Within r²SCAN, the scandium titanium oxide Sc4Ti3O12 in P1 is found to have a bulk elastic modulus of 181 GPa.